- orthorhombic W₂CoCu (Pmm2), lattice fixed to that of W₂CoPt: AM05 density of states within about 0.2 eV of the Fermi level 0.834 states/eV per atom, mean Fermi velocity 3.178 10⁵ m/s
- trigonal W₂MoGeC₄ (P3m1), (112̄0)-plane biaxial strain: +1%, cell clamped out of plane: HSE06 density of states within about 0.2 eV of the Fermi level 0.339 states/eV per atom, energy relative to the unstrained cell 4.174 meV/atom, mean in-plane stress, positive in tension 5.334 GPa
- Zr4WCr (P4/mmm), on the lattice of Ta4WCr: SCAN+rVV10 density of states within about 0.2 eV of the Fermi level 1.136 states/eV per atom, spin polarisation near the Fermi level -13.06 %, largest spin moment on one atom 1.434 μB
- Ga4NP2Sb (P3m1), +1% uniaxial strain along [1-100]: HISS density of states within about 0.2 eV of the Fermi level 0.069 states/eV per atom, energy relative to the unstrained cell 0.324 meV/atom, uniaxial stress, positive in tension 0.501 GPa
- orthorhombic IrRh₂ (Immm): LDA+SOC density of states within about 0.2 eV of the Fermi level 1.123 states/eV per atom
- tetragonal MoNi₂Al₃ (P4/mmm): OFR2 density of states within about 0.2 eV of the Fermi level 0.431 states/eV per atom
- tetragonal HfRhCuSi₂ (I4̄m2): r2SCAN+rVV10 density of states within about 0.2 eV of the Fermi level 0.413 states/eV per atom
- tetragonal Y₂BiO₂ (I4/mmm), (100)-plane biaxial strain: +2.4%, cell clamped out of plane: WC density of states within about 0.2 eV of the Fermi level 0.126 states/eV per atom
- rhombohedral HgGaSSe (R3m): rVV10 density of states within about 0.2 eV of the Fermi level 0.626 states/eV per atom
- cubic Mn₃Si (Pm3̄m): HISS density of states within about 0.2 eV of the Fermi level 0.476 states/eV per atom, spin polarisation near the Fermi level -46.74 %, largest spin moment on one atom 4.466 μB [measured: Mn3Si (DO3, Fm-3m): ordered moment 1.72 μB (for Mn, B site)]
- trigonal LaSc₂NC₂ (P3̄m1): HSE06 density of states within about 0.2 eV of the Fermi level 0.728 states/eV per atom
- C49 TiSi2 (Cmcm), +1% biaxial strain in the (100) plane: WC density of states within about 0.2 eV of the Fermi level 0.268 states/eV per atom